Simulation summary

DFT (PBEsol) gives the Σ31 (651)[-111] symmetric tilt grain boundary in fcc Cu (remark: not checked against measurements) a work of separation of the interface of 3.13 J m⁻².

RPBE predicts that the fcc Rh(111) / 7.1 Cl atoms per nm² / fcc Rh(111) junction (listed from the bottom up, close-packed rows parallel, the two leads twinned) (remark: the same calculation in r2SCAN missed its lab check; an idealized interface) has a work of separation W_sep at the weakest plane of 0.69 J m⁻².

RPBE gives the Σ3 (110) twist grain boundary in fcc Al (remark: not checked against measurements; the cut leaves faces that lie above the crystal's plain ones) a work of separation of the interface of 1.45 J m⁻².

DFT (PBEsol) predicts that the Σ37 (750)[001] symmetric tilt grain boundary in bcc W (remark: not checked against measurements) has a work of separation of the interface of 5.53 J m⁻².

r2SCAN meta-GGA predicts that the (32-52) twin in hcp Ru (remark: not checked against measurements) has a work of separation of the interface of 5.06 J m⁻².

DFT (PBEsol) gives the Σ17(530)[001] STGB in fcc Ir (remark: not checked against measurements) a work of separation of the interface of 4.92 J m⁻².

DFT (PBEsol) predicts that the Σ3(11 11 -4)/(1 1 16)[1-10] asymmetric tilt boundary of body-centered cubic molybdenum (remark: not checked against measurements) has a work of separation of the interface of 5.53 J m⁻².